Calculated properties

compound & space group & case & functional & remark & result \\
\hline
As1 O8 P1 Pb3 & No. 160 & pressurized to 4 GPa & vdW-DF-C09 & doubtful & hole eff. mass (directional harmonic avg.) 1.566 m_e \\
Hf2Zr3NbN6 & P3m1 & +2.4% shear strain between [1-100] and [0001] & revPBE & - & average DOS within approximately ±0.4 eV of the Fermi level 0.281 states/eV per atom \\
C1 N2 Nb1 W2 & No. 8 & - & WC & - & average DOS within approximately ±0.2 eV of the Fermi level 0.304 states/eV per atom \\
Re3B & Cmcm & +1% uniaxial strain along [100] & DFT-r2SCAN & - & average DOS within approximately ±0.2 eV of the Fermi level 0.541 states/eV per atom; E_strain 1.803 meV atom⁻¹; uniaxial stress (+ tensile, − compressive) 4.265 GPa \\